Computed values

According to GGA-PBEsol, KTlIn2C2 (space group P-6m2) has an elastic constant C33 of 63.54 GPa and an elastic constant C44 of 18.43 GPa.

At the GGA-PBE level, TiNbO4 (space group Cmmm) shows a lattice constant a of 6.683 Å, a lattice constant b of 6.822 Å, a lattice constant c of 2.987 Å, a density of 4.994 g/cm³ and a mean distance to the nearest neighbour of 2.005 Å.

According to MACE-MPA-0 (machine-learned potential), Hf4AuCu (space group C2/m) ((001) in-plane biaxial strain of -1%) has a volume of 19.4 Å³ per atom.

At the GGA-PBEsol level, potassium hexafluoropalladate(IV) (space group Fm-3m) (remark: doubtful) shows a hole mass (harmonic mean over directions) of 4.879 m_e.